Calculated properties

According to PBEsol, ordered CsBa0.5Sr0.5TeF (P4mm) (remark: doubtful) has a mean clamped-ion dielectric constant of 5.095 and an isotropically averaged refractive index n(λ → ∞) of 2.257.